With r2SCAN meta-GGA, we obtain for La<sub>3</sub>Y<sub>5</sub>S<sub>8</sub> in R-3m a density of states within about 0.4 eV of the Fermi level of 0.483 states/eV per atom.
Calculations on Zn substituting for Pt in PtTe2 in P-3m1 (1 in 9) with r2SCAN+SOC yield a density of states within about 0.4 eV of the Fermi level of 0.382 states/eV per atom.
Calculations on Ti<sub>2</sub>Mo<sub>5</sub> in R-3m with vdW-DF-cx yield a density of states within about 0.4 eV of the Fermi level of 0.790 states/eV per atom.
With r2SCAN meta-GGA, we obtain for La<sub>2</sub>Rh<sub>3</sub>ZnSi<sub>4</sub> in P-4m2 a density of states within about 0.4 eV of the Fermi level of 0.589 states/eV per atom.